DFT results

With r²SCAN, we obtain for the (110) surface of Nb3Rh (P4/mmm) a surface energy σ of 2.56 J m⁻². Calculations on Zn4HgSeS4 (I-4) with r²SCAN+rVV10 yield a D_calc of 5.28 g/cc, a ΔE vs. competing phases of 43 meV/atom and a cohesion energy of 3.03 eV/atom. With GGA-PBEsol, we obtain for TaCu5La2Ba4O14 (P4/mbm) (remark: the magnetic order is undecided) a total magnetic moment per atom of 0.01 μ_B/atom. Calculations on Sc16EuBa15O40 (Pm) with r²SCAN yield a D_calc of 5.30 g/cc, a ΔE vs. competing phases of 26 meV/atom and a cohesion energy of 6.35 eV/atom. Calculations on TiTbSi (P4/nmm) with r²SCAN (remark: 4f moments left out) yield a total magnetic moment per atom of 0.15 μ_B/atom. With r²SCAN+U+rVV10, we obtain for a (001)-oriented surface of NiBF5 (Pnma) a surface energy σ of 0.33 J m⁻². With HSE, we obtain for Ga4GeSb2Te (I-42m) a calculated direct band gap of 0.91 eV and a calculated electronic band gap Eg with SOC included of 0.69 eV. Calculations on Li5InAs2Te (I-4m2) with r²SCAN+rVV10 yield a D_calc of 3.87 g/cc, a ΔE vs. competing phases of -24 meV/atom and a cohesion energy of 3.01 eV/atom.